Calculated properties

- reaction Ni(EtCp)2* → Ni(EtCp)* + (EtCp)* on Ni/Si-terminated NiSi(111) precovered with 3.9 CH3 per nm², 1.54 nm² surface supercell: harmonic transition-state theory on rev-vdW-DF2 (remark: this method missed its lab check on clean surfaces' barriers; a lower path may have been missed; any barrier to entering the layer is left out; DFT didn't follow the whole path; may be too fast, as any rise to the separated fragments isn't counted) base-10 logarithm of the reaction probability per incident gas molecule at 300 °C, if not blocked by the layer -5.0
- Ti atom inserted into amorphous Ru46W28N26, initially placed in the largest voids and relaxed, averaged over sites: r²SCAN (remark: not checked against measurements; a learned potential made the glass; the glass settled further at some sites) dissolution energy relative to bulk Ti -1.76 eV
- TiO2/GeO2 superlattice (rutile phase, (101) stacking), fully relaxed P21/c cell, 3/1 cation-plane repeat, ideal rutile coordinate system: PBEsol on r²SCAN+rVV10 geometries (remark: this method missed its lab check) electronic dielectric constant along a 6.40, bb component of the electronic dielectric tensor 6.50, optical dielectric constant along the c axis 7.50
- aqueous conversion of [WF2(OH)4]²⁻ (octahedral, triplet) to [WO2F2]²⁻ (square planar, singlet), water in the balanced reaction taken as liquid: r²SCAN-D4/SMD//B3LYP-D4 with no outer waters (remark: not checked against measurements) ΔG°(25 °C) 5.1 kJ/mol
- hydroxylated α-Al2O3(1-102), with 4.1 terminal OH and 4.1 bridging OH per nm², after adsorbing 4.9 HF per nm², removal of one surface atom as H2O(g), surface unit cell of 1.22 nm²: HSE06//r²SCAN+rVV10 (remark: not checked against measurements; an upper bound; the starting surface has a lower form) E_removal (easiest site found, any ligands from the surface) 0.55 eV
- interfacial S at coincident Mo(110)/w-AlN(000-1) (N-terminated), area per solute 0.84 nm², supercell with 6:5 surface cells, rotation angle 19.5°, in-plane strains in AlN of 1.4% and -0.6%: PBEsol (remark: the same calculation in r2SCAN missed its lab check; an idealized interface, with no sites tried inside the AlN) Rice-Wang ΔW_sep per solute, solute retained on the cleaved Mo surface (< 0 embrittling) -1.92 eV
- elementary step CHC* → CH* + C* on Ni2Al3(10-11) with Al termination: rev-vdW-DF2 dTS(C–C) of the breaking bond 1.99 Å, modulus of the imaginary harmonic frequency of the transition structure on a rigid slab 339 cm^-1, net Bader charge on the adsorbate in the activated complex -3.59 e, ZPE difference between transition state and initial state -0.05 eV
- monoclinic HfO2 in P21/c, #14, La(Hf)-Y(Hf), charge -1, spin 1/2, about C1 symmetry, nucleus: Hf with 7 O at 2.03 to 2.30 Å, 4.0 Å from the atom with the most spin: DD-PBE0 on HSE06 geometries (remark: this charge is never the stable one) net unpaired spin inside the atomic Voronoi polyhedron 0.006 electrons
- ZrSi2 in Cmcm, Be migration by the vacancy mechanism, on Si's site, paired with a vacancy of Si, axes c < a < b: optB86b-vdW on r²SCAN geometries (remark: the same calculation in r2SCAN missed its lab check) Q at fixed vacancy concentration 1.49 eV
- chlorine-passivated Si0.5Ge0.5(100)-2×1 surface with a single Cl bonded to every dimer atom, etch step (*Si)SiCl3 → *SiCl + SiCl2(g) (SiCl2 leaving; once the site has reacted with 2 Cl2), Si site (starting bonds Cl 2.05, Cl 2.05, Cl 2.06, Si 2.46 Å) whose 2.06 Å and 2.46 Å bonds are both broken, cell area 1.22 nm²: transition-state theory on HSE06-D3(BJ)//r²SCAN+rVV10 with a ωB97M-V cluster correction (remark: r2SCAN+rVV10 missed its lab check on barriers; includes the strain of a crowded layer; one random arrangement of the alloy; the products lie above the transition state) log₁₀[k(25 °C)/s⁻¹] for the barrier-crossing step 0.2, log₁₀[k(250 °C)/s⁻¹] for the barrier-crossing step 5.7, log₁₀[k(600 °C)/s⁻¹] for the barrier-crossing step 8.7
- (101)-oriented SiO2 in the alpha-cristobalite phase with 4.9 surface Cl atoms per nm², etch step (*O)3SiCl + HCl(g) → (*O)2SiCl2 + *OH (HCl breaking the Si-O back bond), 1.63 nm² supercell: HSE06-D3(BJ)//r²SCAN+rVV10 with a ωB97M-V cluster correction (remark: not checked against measurements) adsorption energy of the pre-reaction complex (negative if exothermic) -0.19 eV, reaction energy from separated reactants to product 0.86 eV
- the reaction HI* → H* + I* on Al-terminated Al3Ta(110) precovered with 6.5 I per nm², 1.4 nm² cell: r²SCAN+rVV10//rev-vdW-DF2 (remark: not checked against measurements; the surface itself rearranges; the layer rearranges into a lower form than its reference; the layer rearranges into a higher form than its reference, and a lower one may exist; an adsorbed state may be short-lived; the layer has a lower arrangement that the search missed; the products may have a lower form, or attract) reaction energy with each species adsorbed separately -0.40 eV